harmonic transition-state theory on rev-vdW-DF2 predicts that the RhCl(PF3)2(a) + H(a) → Rh(PF3)2(a) + HCl(a) step at the silicon-terminated (011) plane of the MnP-type phase of RhSi (indexed with b < a < c) (remark: this method missed its lab check on barriers) has a log10 of the forward rate constant in s⁻¹ (200 °C, per site at unit coverages) of 0.3, a log10 of the forward rate constant in s⁻¹ (300 °C, per site at unit coverages) of 2.6, a log10 of the forward rate constant in s⁻¹ (400 °C, per site at unit coverages) of 4.3 and a log10 of the backward rate constant in s⁻¹ (300 °C, per site at unit coverages) of 7.8.
r²SCAN + dilute-defect thermodynamics gives a vacant silicon site in LaSi2 (space group I4_1/amd, tetragonal) (remark: not checked against measurements) an effective formation energy at low temperature (stoichiometric crystal) of 0.78 eV.
GGA-PBEsol gives a pseudomorphic Nb overlayer on clean ZrN(100) (remark: the same calculation in r2SCAN+rVV10 missed its lab check on wetting; the program warned about an electronic state) a binding energy per atom of the first monolayer against free atoms (positive if bound) of 6.53 eV.
RPBE ΔSCF on r²SCAN+rVV10 geometries predicts that a C atom (bonded to 3 H and Al; one of 2 alike) of intact adsorbed AlHMe2 on bare Cu(111) (coverage 1.14 per nm²) (remark: its lab check passed, but had no case like this) has a core-level C 1s binding energy (from the Fermi level, calibrated to one measured line) of 282.96 eV.